Computed values

Crystal; Symmetry; Case; Method; Remark; Result
TiSi₂O₆ glass; -; one Xe atom, lowest-energy site in one cell, centered 3.24 Å from the nearest atom of the pristine glass, shortest contact Xe–O 3.39 Å; rev-vdW-DF2 on r²SCAN+rVV10 geometries; "not checked against measurements; a learned potential made the glass; bonds of the glass change"; binding energy of the dissolved species in the host (free gas as zero, negative if bound) -0.28 eV
titanium disilicide; Cmcm; Feᵢ defect; PBEsol on r²SCAN geometries; not checked against measurements; dissolution energy of Fe, referenced to bulk Fe -0.03 eV
tantalum nitride; P6̄m2; Ir_N defect; r²SCAN; not checked against measurements; Ir impurity formation energy, referenced to bulk Ir and N₂ 10.45 eV
pentatitanium trisilicide; P6₃/mcm; In_Ti defect, most favorable crystallographically distinct site; RPBE on r²SCAN geometries; not checked against measurements; In impurity formation energy, referenced to bulk In and bulk Ti 1.93 eV
niobium diboride; P6/mmm; La_Nb defect; PBEsol on r²SCAN geometries; not checked against measurements; La impurity formation energy, referenced to bulk La and bulk Nb 3.83 eV
Na atom inserted into amorphous Ni₆₀Nb₄₀; -; largest-void insertion with ionic relaxation, mean of the per-site values; RPBE on r²SCAN geometries; "not checked against measurements; a learned potential made the glass"; "E_sol (ref. bulk Na) 2.57 eV; E_sol(TS) of the lowest-barrier hop, ref. bulk Na 4.52 eV"
cobalt monosilicide; P2₁3; phosphorus trapped by the silicon vacancy, P with 7 Co and 6 Si neighbors, incl. vacancy formation, μ_P from PH₃ with H₂ released, μ_Si from pure Si; PBEsol on rescaled r²SCAN geometries; not checked against measurements; "heat of solution without zero-point correction 0.34 eV; ZPE-corrected solution energy (ZPE from r2SCAN) 0.16 eV"
MoP; P-6m2; interstitial Os; PBEsol on r²SCAN geometries; not checked against measurements; dissolution energy of Os, referenced to bulk Os 6.81 eV